Within PBEsol-1/2, cubic HgF2 (space group Fm-3m, No. 225) is found to have a difference between the minimum direct gap and the fundamental gap in PBEsol-1/2 of 0.00 eV.